First-principles data

Task: estimate the r2SCAN on HSE06 geometries result for interstitial Au in alpha-Al2O3 (R-3c) (charge 0, spin 1/2, about C1 symmetry, nucleus: Al with 5 O at 1.77 to 1.99 Å, 2.41 Å from the atom with the most spin) (remark: this charge is never the stable one; the isotropic part lacks core polarization).
Answer: isotropic ²⁷Al hyperfine coupling a 64.0 MHz and axial ²⁷Al hyperfine coupling b (A∥ = a + 2b) 4.51 MHz

Q: What does r2SCAN on HSE06 geometries give for substitutional cobalt on the silicon site in 3C-SiC (3C phase, 0 charge state, spin-1/2 state, near-Cs symmetry)?
A: The net spin on all the C atoms is 0.10 electrons, the net spin on all the Co atoms is 0.81 electrons and the net spin on all the Si atoms is 0.09 electrons.

Task: estimate the ωB97M-V/SMD//B3LYP-D4 result for HF-mediated Mo–O bond scission in the MoO₃ model cluster MoO₂(OH)-OMoO₂OH in water (6 additional explicit water molecules, 1 M etchant, pathway in which the metal first binds the incoming group) (remark: this method missed its lab check; includes the metal's uptake of water; the metal may hold too few waters; forms with a further bridge, which can be much lower, were left out).
Answer: Gibbs energy of the reactant complex relative to the separated reactants (25 °C) 2.5 kJ/mol, Gibbs energy of the first transition state relative to the separated reactants (Mo-F forms and H transfer, 25 °C) 6.4 kJ/mol, Gibbs energy of the first intermediate relative to the separated reactants (with the bond whole and a new group other than water on the metal, 25 °C) -28.6 kJ/mol, Gibbs energy of the second transition state relative to the separated reactants (H transfer, 25 °C) -2.1 kJ/mol, Gibbs energy of the second intermediate relative to the separated reactants (with the bond whole and a new group other than water on the metal, 25 °C) -8.0 kJ/mol and Gibbs energy of the third transition state relative to the separated reactants (Mo-O breaks, 25 °C) 22.5 kJ/mol

Task: estimate the r²SCAN result for W-for-Zr substitution in amorphous Ni₅₀Zr₅₀ (average over sites) (remark: a learned potential made the glass).
Answer: Bader charge of W -0.33 e, Bader volume of W 20.4 Å³, magnetic moment of W 0 μB and distance from W to its nearest atom 2.47 Å